Simulation summary

An N atom (in AlCl2H5HfN3; bonded to H, Al and Hf; donating an H bond to N) of the adsorbed product of the step Hf-N-H* + AlCl3 → Hf-N-AlCl2* + HCl (earlier: HfCl4 binds at N-H and loses Cl as HCl, then NH3 replaces the grafted group's Cl with NH2, releasing HCl (three times)) on β-Si3N4(0001) with 6.0 NH2 and 6.0 NH per nm² (coverage 0.67 per nm²) was studied in r²SCAN+rVV10 (remark: the product may have lower forms), where its N–H bond length equals 1.01 Å, its N–Al bond length equals 1.81 Å, its N–Hf bond length equals 2.01 Å, its donated H-bond length (H···N) equals 2.15 Å and its perpendicular height above the outermost heavy atom of the adsorbate-free substrate equals 1.3 Å.